We ran transition-state theory on rev-vdW-DF2//r2SCAN+rVV10 on the reaction Et* + H* → C2H6 (ligand's removal by adsorbed hydrogen; following C2H6 → Et* + H*) on Ru(0001) clean surface (1.01 nm² cell) (remark: not checked against measurements) and found that its log10 of the rate constant of crossing the barrier in s⁻¹ (100 °C) is 1.8, its log10 of the rate constant of crossing the barrier in s⁻¹ (200 °C) is 4.4, its log10 of the rate constant of crossing the barrier in s⁻¹ (300 °C) is 6.2 and its log10 of the rate constant of crossing the barrier in s⁻¹ (400 °C) is 7.4.
We ran transition-state theory on r2SCAN+rVV10 on the reaction SiHCl3(g) → SiHCl2* + Cl* (dissociative adsorption) at the two atoms of one dimer (bare Si and bare Si) on Si(001)-(2×1):H surface, apart from the reacting sites (2.36 nm² cell) (remark: this method missed its lab check on barriers) and found that its log10 of the rate constant of crossing the barrier in s⁻¹ (from the adsorbed state, 800 °C) is 11.0 and its log10 of the rate constant of crossing the barrier in s⁻¹ (from the adsorbed state, 1000 °C) is 11.1.
When the reaction BH3(g) → BH2* + H* (dissociative adsorption) at two bonded surface atoms (bare Ge and bare Ge) on otherwise hydrogen-covered germanium (110) surface (1.36 nm² cell) is calculated with transition-state theory on RPBE//r2SCAN+rVV10 (remark: r2SCAN+rVV10 missed its lab check on barriers), the log10 of the rate constant of crossing the barrier in s⁻¹ (from the start of the path, 300 °C) is 9.4, the log10 of the rate constant of crossing the barrier in s⁻¹ (from the start of the path, 400 °C) is 9.8 and the log10 of the rate constant of crossing the barrier in s⁻¹ (from the start of the path, 500 °C) is 10.1.
We ran transition-state theory on r2SCAN+rVV10 on the ligand transfer F* + Al(CH3)3 → CH3* + AlF(CH3)2, which hands CH3 to a top Zr atom (originally bonded to 6 F) on β-ZrF4(100) (1.54 nm² cell) (remark: this method missed its lab check on barriers; a higher saddle may lie on the way; a lower path may exist; the products lie above the transition state) and found that its log10 of the rate constant of crossing the barrier in s⁻¹ (from the adsorbed state, 150 °C) is 11.2, its log10 of the rate constant of crossing the barrier in s⁻¹ (from the adsorbed state, 250 °C) is 11.6 and its log10 of the rate constant of crossing the barrier in s⁻¹ (from the adsorbed state, 350 °C) is 11.9.
We ran transition-state theory on RPBE//r2SCAN+rVV10 on the reaction O-Hf(C5H5)(NMe2)2* + NH3 → O-Hf(C5H5)(NH2)(NMe2)* + HNMe2 (co-reactant's ligand exchange; following O-H* + HfCp(NMe2)3 → O-Hf(C5H5)(NMe2)2* + HNMe2; the grafted Hf is bonded to one O of the surface) on α-cristobalite SiO2(101) with 4.9 single silanols per nm² (1.63 nm² cell) (remark: r2SCAN+rVV10 missed its lab check on barriers; a higher saddle may lie on the way; a lower path may exist) and found that its log10 of the rate constant of crossing the barrier in s⁻¹ (from the adsorbed state, 300 °C) is -0.9 and its log10 of the rate constant of crossing the barrier in s⁻¹ (from the adsorbed state, 400 °C) is 1.1.
When the ligand transfer O* + NbCl5 → O-NbCl4* + Cl*, which hands Cl to a top In atom (originally bonded to 5 O) on clean In₂O₃(111) surface of the bixbyite phase (1.78 nm² cell) is calculated with transition-state theory on HSE06-D3(BJ)//r2SCAN+rVV10 (remark: not checked against measurements; a higher saddle may lie on the way), the log10 of the rate constant of crossing the barrier in s⁻¹ (from the adsorbed state, 150 °C) is 0.1, the log10 of the rate constant of crossing the barrier in s⁻¹ (from the adsorbed state, 250 °C) is 2.4 and the log10 of the rate constant of crossing the barrier in s⁻¹ (from the adsorbed state, 350 °C) is 3.9.
When the etch step *In + *PH + HF(g) + H2O(g) → *In-F + *PH-H + H2O(g) (HF splitting its H-F bond over In and PH, with H2O as the proton's relay) on InP(100)-(2×2), ending in P dimers with one H each (1.39 nm² cell) is calculated with transition-state theory on r2SCAN+rVV10 (remark: not checked against measurements), the log10 of the rate constant of crossing the barrier in s⁻¹ (from the adsorbed state, 25 °C) is 0.2, the log10 of the rate constant of crossing the barrier in s⁻¹ (from the adsorbed state, 250 °C) is 5.0 and the log10 of the rate constant of crossing the barrier in s⁻¹ (from the adsorbed state, 600 °C) is 7.6.
When the ligand transfer F* + SiHCl(CH3)2 → H* + SiFCl(CH3)2, which hands H to a top Al atom (originally bonded to 3 O and 3 F) on fluorinated α-Al2O3(0001), with 15.3 F per nm² (1.37 nm² cell) is calculated with transition-state theory on r2SCAN+rVV10 (remark: this method missed its lab check on barriers), the log10 of the rate constant of crossing the barrier in s⁻¹ (from the adsorbed state, 150 °C) is -23.0, the log10 of the rate constant of crossing the barrier in s⁻¹ (from the adsorbed state, 250 °C) is -16.2 and the log10 of the rate constant of crossing the barrier in s⁻¹ (from the adsorbed state, 350 °C) is -11.6.
We ran transition-state theory on ωB97M-V//r2SCAN+rVV10 on the reaction N-AlMe2* + NH3 + NH3 → N-AlMe(NH2)* + CH4 + NH3 (co-reactant's ligand exchange; following N-H* + AlMe3 → N-AlMe2* + CH4; the grafted Al is bonded to one N and two NH2 of the surface) on β-Si₃N₄(0001), surface coverage 6.0 NH₂ nm⁻² and 6.0 NH nm⁻² (1.50 nm² cell) (remark: r2SCAN+rVV10 missed its lab check on barriers) and found that its log10 of the rate constant of crossing the barrier in s⁻¹ (from the adsorbed state, 100 °C) is -12.7, its log10 of the rate constant of crossing the barrier in s⁻¹ (from the adsorbed state, 200 °C) is -7.7, its log10 of the rate constant of crossing the barrier in s⁻¹ (from the adsorbed state, 300 °C) is -4.4 and its log10 of the rate constant of crossing the barrier in s⁻¹ (from the adsorbed state, 400 °C) is -2.1.
We ran transition-state theory on rev-vdW-DF2//r2SCAN+rVV10 on the reaction SiH2Cl2(g) → SiH2Cl* + Cl* (dissociative adsorption) at the two atoms of one dimer (bare Si and bare Si) on Si(001) 2×1 surface, H-terminated away from the reaction site, with one P atom in the nearest top-layer site of the same kind not bonded to the reaction site (no H on P, 2.36 nm² cell) (remark: r2SCAN+rVV10 missed its lab check on barriers) and found that its log10 of the rate constant of crossing the barrier in s⁻¹ (from the adsorbed state, 800 °C) is 11.4 and its log10 of the rate constant of crossing the barrier in s⁻¹ (from the adsorbed state, 1000 °C) is 11.5.
We ran transition-state theory on HSE06-D3(BJ)//r2SCAN+rVV10 on the reaction PH2* → PH* + H* (decomposition of an adsorbed fragment; the group's H moves to a surface Si atom that is two bonds from its site, and its P atom bonds to a surface Ge atom that is two bonds from its site) at the two atoms of one dimer (Si-PH2 and Si-H) on otherwise clean Si0.5Ge0.5(001)-2×1, strained to the lattice of Si (−2.0%) (2.36 nm² cell) (remark: r2SCAN+rVV10 missed its lab check on barriers; a state with two lone dangling bonds may have a lower, spin-polarized form; one random arrangement of the alloy; the reference surface relaxed to a lower form) and found that its log10 of the rate constant of crossing the barrier in s⁻¹ (400 °C) is 5.1, its log10 of the rate constant of crossing the barrier in s⁻¹ (600 °C) is 6.8, its log10 of the rate constant of crossing the barrier in s⁻¹ (800 °C) is 7.9 and its log10 of the rate constant of crossing the barrier in s⁻¹ (1000 °C) is 8.7.
When the reaction N-H* + SiH2Cl2 → N-SiH2Cl* + HCl (first ligand exchange) on AlN(101̄0) fully covered by NH₂ on the top Al sites and H on the top N sites, one per site (0.93 nm² cell) is calculated with transition-state theory on rev-vdW-DF2//r2SCAN+rVV10 (remark: r2SCAN+rVV10 missed its lab check on barriers; a barrierless path may exist; a higher saddle may lie on the way; the saddle may be that of another motion), the log10 of the rate constant of crossing the barrier in s⁻¹ (from the adsorbed state, 300 °C) is 3.4 and the log10 of the rate constant of crossing the barrier in s⁻¹ (from the adsorbed state, 400 °C) is 4.9.